DFT results

## Cd5SSeTe3 (010) in Cm, no. 8, 4.4 Å film
r²SCAN results
E_vac − E_CBM: 3.42 eV